DFT results

| Compound | Symmetry | Method | Result |
|---|---|---|---|
| AlCaGeH | P6_3mc, No. 186 | DFT (r2SCAN) | G 46 GPa; elastic modulus 109 GPa |
| Mn2O5Tm | Pbam, No. 55 | DFT (r2SCAN) | bulk modulus B_0 186 GPa |